DFT results

Al₂O₃ on (0001) GaN, O atom (bonded to 3 Al at 1.85 to 1.89 Å; 2.8 Å from the defect's centre; 3.5 Å into the amorphous Al2O3 from the interface at the N face (000-1) of GaN) at interstitial H (charge +1; 5.3 Å into the amorphous Al2O3 from the interface at the N face (000-1) of GaN) in a stack / HSE06 ΔSCF (remark: atoms' shifts narrowly missed their lab check; one small model of the interface; the glass has partly ordered; includes a wider rearrangement of the stack) / O 1s core-level shift relative to the same atom in the defect-free structure 0.38 eV
monoclinic-phase (001) HfO₂ on top of a-SiO₂, O atom (bonded to 1 H at 0.96 Å and 3 Hf at 2.18 to 2.25 Å; bonded to the added H; 5.9 Å into the monoclinic HfO2 from the interface) at interstitial H (charge +1; 5.6 Å into the monoclinic HfO2 from the interface) in a stack / HSE06 ΔSCF (remark: atoms' shifts narrowly missed their lab check; one small model of the interface) / ΔBE of O 1s (reference: mean line inside monoclinic HfO₂, defect absent) 2.34 eV